Calculated properties

formula  symmetry  case  functional  remark  result
silicon (dopant: boron, concentration: 10^20.04 atoms/cm³, growth temperature: 850 °C)  -  -  VASP (PBEsol with hybrid band edges)  -  base-10 logarithm of the hole concentration per cm³ 20.04; log₁₀(compensating charge density/cm⁻³) 12.9; supersaturation in energy terms 0.372 eV
Al2O10Rb2Si3  Fdd2, orthorhombic  -  r2SCAN  -  calculated band gap 5.5 eV
SiC: 4H-SiC with 2 C and 3 O added, in charge state −1, structure 61dc9d  -  -  Ours   (PBEsol)  -  energy relative to the initial configuration 0.42 eV
Ge3LaNi  I4mm, tetragonal  interstitial H (H_i)  LDA  -  binding energy (BE) of one additional H atom -0.51 eV; volume change on inserting one H atom 3.9 Å^3; M_tot(host cell + one H atom) − M_tot(host cell) 0.00 μB
KNaO2  P63/mmc, hexagonal  -  HSE06  -  calculated Eg (direct) 3.59 eV
CaGe2Rh2(103) surface  I4/mmm, tetragonal  -  r2SCAN  -  specific surface energy 1.2 J/m²
Li2AuGa3  P3m1  -  r2SCAN  -  E_f -0.4 eV per atom
F6InY  Amm2, orthorhombic  -  r2SCAN+rVV10  -  maximum eigenvalue of the hole effective-mass tensor 11.51 m₀; energy separation to the next band at the valence band maximum 0.51 eV; minimum CB to CB+1 separation ΔE_min around the CBM 4.04 eV; minimum VB1–VB2 splitting over states near the VBM 0.05 eV; absolute CBM offset between spin channels 0.00 eV; splitting between the spin-up and spin-down valence band maxima 0.00 eV
Cl2NbO  C2, monoclinic  -  r2SCAN+rVV10  -  ρ_calc 3.71 g cm⁻³; energy relative to competing phases -37 meV/atom; cohesive energy 5.19 eV per atom
GaAs, doped with 10^20.18 cm⁻³ Be, grown at 900 °C with anion share 0.6  -  -  VASP (PBEsol)  -  base-10 logarithm of the hole concentration per cm³ 20.18; acceptor transition level relative to the VBM 0.0202 eV; supersaturation in energy terms -0.441 eV
ZnTe with 1% ZnSe, doped with 10^19.85 cm⁻³ P and 10^20.5 cm⁻³ Be, grown at 1000 °C with anion share 0.22  -  -  VASP (PBEsol)  -  base-10 logarithm of the hole concentration per cm³ 19.85; acceptor transition level relative to the VBM 0.0453 eV; log₁₀(solubility/cm⁻³) 20.29; supersaturation in energy terms -0.169 eV
C-polar 3C-SiC(111) surface with CH3, CN and H coverages of 1/3 ML each at a strain of +0.8%  -  -  PBEsol  counted from the hydrogen-terminated face  Δ(surface stress) -0.349 N/m